monoclinic Ni$_2$ZrY in P2$_1$/m by DFT-r2SCAN -> magnetic moment 0.00 μB per atom
orthorhombic ordered Cd$_{0.6}$Zn$_{0.4}$Se$_{0.8}$S$_{0.2}$ in Imm2 by r2SCAN+rVV10 -> magnetic moment 0.00 μB per atom
tetragonal Cu$_4$BaO$_4$ in P4/nbm by DFT-r2SCAN (remark: the magnetic order is undecided) -> magnetic moment 0.22 μB per atom
tetragonal Ga$_3$Cu$_{12}$Ge in P4/mmm by DFT-r2SCAN -> magnetic moment 0.00 μB per atom
cubic HgAg$_{26}$F$_{27}$ in Fm-3m by DFT-r2SCAN -> magnetic moment 0.00 μB per atom
NdNiSi2 in Cmcm by DFT-r2SCAN (remark: 4f moments left out) -> magnetic moment 0.00 μB per atom
rhombohedral MoB$_3$ in R-3m by DFT-PBEsol -> magnetic moment 0.00 μB per atom
Ce3Th4O14 in C2/m by DFT-HSE06 -> magnetic moment 0.00 μB per atom
tetragonal LiRbTe in P4/nmm by DFT-r2SCAN -> magnetic moment 0.00 μB per atom
YMg10Ag2 in Fmmm by DFT-r2SCAN -> magnetic moment 0.00 μB per atom
triclinic W$_2$Li$_2$O$_7$ in P-1 by DFT-HSE06 -> magnetic moment 0.00 μB per atom
monoclinic Mg$_{15}$CaTe$_8$S$_8$ in C2 by HSEsol -> magnetic moment 0.00 μB per atom
orthorhombic Cu$_3$Ca$_2$ in Cmce by DFT-r2SCAN -> magnetic moment 0.00 μB per atom
trigonal Sn$_2$Bi$_2$S$_5$ in P-3m1 by vdW-DF-cx -> magnetic moment 0.00 μB per atom
monoclinic MnSi$_{31}$B$_{16}$P$_{16}$ in C2 by DFT-r2SCAN (remark: the magnetic order is undecided) -> magnetic moment 0.05 μB per atom
monoclinic Nb$_2$Se in C2/m by r2SCAN+rVV10 -> magnetic moment 0.00 μB per atom
bcc Co by DFT-r2SCAN -> magnetic moment 1.92 μB per atom; vs experiment: saturation moment per atom = 1.41 μB (bcc)
rhombohedral ScYSe$_2$ in R3m by r2SCAN+rVV10 -> magnetic moment 0.00 μB per atom
hexagonal Cu$_2$Hf in P6/mmm by DFT-r2SCAN -> magnetic moment 0.00 μB per atom
cubic GaAuBa in P2$_1$3 by r2SCAN+rVV10 -> magnetic moment 0.00 μB per atom
tetragonal BiSnLa in P4/nmm by DFT-r2SCAN -> magnetic moment 0.00 μB per atom
tetragonal ZnMn$_6$GeN$_2$ in P4/mmm by DFT-r2SCAN -> magnetic moment 0.01 μB per atom
MnPt2Al4 in P4/mmm by DFT-r2SCAN -> magnetic moment 0.55 μB per atom
TaVO4 in I41md by r2SCAN+rVV10 -> magnetic moment 0.33 μB per atom